Calculated properties

We ran r2SCAN on ZrCu₈Cd₃(01-12) [R3m] and found that its surface energy is 1.46 J/m².

When Ba₂Sn₃S₈(10-1) [Pc] is calculated with r2SCAN (remark: perhaps lowered by a distortion), the surface energy is 0.34 J/m².